Q: What does r2SCAN meta-GGA give for nitrogen-site sulfur (next to 2 Mg and 3 Ti) in TiMgN2 in Pnma, no. 62 (1 in 16)?
A: The lattice constant a is 6.107 Å, the lattice constant b is 4.339 Å, the lattice constant c is 7.168 Å, the mean distance from the doped site to its 5 nearest neighbours is 2.326 Å and the change in volume per atom is 3.754 %.